Simulation summary

| Formula | Symmetry | System | Theory | Result |
|---|---|---|---|---|
| Ba2V3O3PF18 | R32, #155 | ISPIN = 1 | HSE06 | volume 42.2 Å^3/atom |
| Re2LaLiO6 | R3, #146 | - | HSE06 | volume 11.8 Å^3/atom |
| IrMnCsH6 | P4/nmm, #129 | - | r2SCAN | volume 13.6 Å^3/atom |
| Rh3MnSb4 | Pm, #6 | - | r2SCAN+rVV10 | volume 19.9 Å^3/atom |
| RuSr2IO6 | Pmn21, #31 | - | r2SCAN | total magnetic moment per atom 0.00 μ_B/atom |
| Sc2RhIr11Sn2B2 | Cm | - | r2SCAN | heat of formation -0.51 eV per atom |
| Mn4O7 | P-1, #2 | - | r2SCAN+U | heat of formation -1.90 eV per atom |
| PdMn2 | Immm, #71 | - | r2SCAN | density 8.12 g/cc; energy relative to the most stable decomposition products 11 meV atom⁻¹; E_coh per atom 3.87 eV per atom; N(E_F) 0.59 per eV per atom |
| Mo2NdO7 | Cmcm, #63 | - | r2SCAN | heat of formation -2.54 eV per atom |
| Mo4AlLiO8 | F-43m, #216 | - | r2SCAN+U | B_0 147 GPa |
| RuMo4B4 | C2/m, #12 | - | r2SCAN | density 9.05 g/cc; E_coh per atom 6.38 eV per atom; N(E_F) 0.496 per eV per atom |
| Ni3Zn3Cd2Mg13O21 | Cm, #8 | - | r2SCAN+U | modulus of rigidity 104 GPa; Young's modulus E 259 GPa |